Computed values

Task: estimate the r2SCAN+rVV10 result for the etch step *Ga + *NH2 + HF(g) → *Ga-F + NH3(g) (HF turning NH2 into NH3) on GaN(10-10), with one NH2 on each top Ga and one H on each top N (0.99 nm² cell).
Answer: r(Ga–F) (newly formed bond, product) 1.82 angstrom